First-principles data

* scandium orthotantalate (ScTaO₄) [#119]: DD-PBE0 calculated smallest valence-to-conduction band gap at the same k-point 5.139 eV
* Ga₃AlAs₃N [#25]: DFT-HSE06 mean density of states in a window of roughly ±0.2 eV centred on E_F 0.016 states/eV per atom
* Si₂CN₄ [#41]: RS-DDH calculated energy band gap 6.91 eV
* AsSeCl [#11]: TASK calculated smallest valence-to-conduction band gap at the same k-point 1.623 eV
* Mg₃GeN₃ [#148]: DFT-r2SCAN calculated density 3.353 g/cc, average nearest-neighbor distance 1.962 Å, cell length a 8.526 Å, lattice parameter c 8.852 Å, Mg-site bond length averaged over the 4 nearest neighbours 2.143 Å
* FeSi2 [P4/mmm], -2% uniaxial strain along [001]: DFT-r2SCAN mean transverse normal strain 0.478 %
* Ba2SeH2 [P-3m1], at 8 GPa: DFT-r2SCAN cell length a 4.306 Å, lattice parameter c 7.169 Å, calculated density 5.131 g/cc, average nearest-neighbor distance 2.675 Å
* SnBi₄Se₇ [#164]: rVV10 calculated smallest valence-to-conduction band gap at the same k-point 0.160 eV
* GaAl₂P₂N [#44]: PET-OMAD-S+D3(BJ) (machine-learned potential) K_0 110 GPa
* Pd₂AgZn [#123], on the lattice of Au2AgZn: DFT-PBEsol bulk resistivity × MFP, c direction 11.53 10⁻¹⁶ Ω m²
* Zn₂SnTe₂Se₂ [#3]: DFT-HSE06 volume per atom 29.2 Å³/atom
* Ti₃Te₂ [#139]: PET-OMAD-S (machine-learned potential) (remark: doubtful: it includes the strain energy of another functional's geometry) E_form -0.56 eV atom⁻¹
* AlPt2Si2 [C2/m]: DFT-HSE06 volume per atom 16.0 Å³/atom
* Au₂Ag₂In₃Sn₅ [#42]: DFT-r2SCAN E_form -0.05 eV atom⁻¹
* MoVC [#65]: PET-MAD-S 1.6 (machine-learned potential) E_form -0.33 eV atom⁻¹
* Zn₃Ga₂Se₆ [#146], -1% uniaxial strain along [0001]: PET-OMAD-S (machine-learned potential) strain-induced change in total energy 0.648 meV/atom, uniaxial stress (tension positive) -0.904 GPa